Simulation summary

Ba3U2VS9 in P-3m1, #164 was studied in r2SCAN+rVV10, where its electron density-of-states effective mass equals 3.7 m_0, its electron effective density of states (Nc) at 300 K equals 1.8e+20 per cm³, its energy separation to the next conduction band of the same spin equals 0.01 eV, its effective mass of a hole (m*h) equals 5.9 m_0, its valence-band density-of-states effective mass equals 7.7 m_0 and its effective density of states for holes at T = 300 K equals 5.4e+20 per cm³. AuF3 in R-3c was studied in r2SCAN meta-GGA, where its Vzz(F) equals 27.5 ×10²¹ V/m² and its EFG asymmetry (F) equals 0.05. Within r2SCAN meta-GGA, PaNpO4 in R-3m, #166 is found to have an energy separation to the next valence band of the same spin of 0.07 eV. Ba4SbPO in I4mm, #107 was studied in GW (G0W0@r2SCAN), where its calculated band gap equals 1.5 eV. Sc5MgZn6 in Immm, #71 was studied in r2SCAN meta-GGA, where its imaginary part of the interband dielectric function at 3 eV equals 12 and its imaginary part of the interband dielectric function at 5 eV equals 9.3. ordered Hf2.5Zr2.5Sb3 in Amm2, #38 was studied in r2SCAN meta-GGA, where its DOS at EF equals 0.70 per eV per atom. KNa2UF6 in R3, #146 was studied in r2SCAN+U, where its conduction-band effective mass equals 0.62 m_0. Within r2SCAN meta-GGA, BaHo2PdO5 in P4/mbm, #127 (remark: 4f levels left out) is found to have a rate of change of the band gap with pressure of 19.9 meV/GPa, a calculated change in band gap per unit volumetric strain of -3.02 eV, a calculated direct-gap volume deformation potential aV of -3.18 eV and an inverse volume compressibility of 152 GPa.